DFT results

| Formula | Symmetry | Case | Method | Remark | Near-Fermi-level density of states (DOS, window half-width ≈ 0.2 eV) [states/eV per atom] |
|---|---|---|---|---|---|
| ZrIr7 | Fm-3m, cubic | - | HSEsol | - | 0.419 |
| Mg2NiGaO6 | R3 | on the lattice of Mg2PtGaO6 | SCAN | doubtful: the average over energy may be far from the value at the Fermi level itself, and can even change the other way | 0.555 |